{"compound": "the gas-phase reaction Li(acac) → Li + acac", "system": "acac: acetylacetonato", "method": "PBE0-D3(BJ)", "Li-O distance to the leaving ligand in the reactant [Å]": 1.772, "total Wiberg-Mayer bond order to the leaving ligand": 0.26, "Bader charge on the leaving ligand in the reactant [e]": -0.91, "electronic dissociation energy to unrelaxed fragments [kJ/mol]": 526}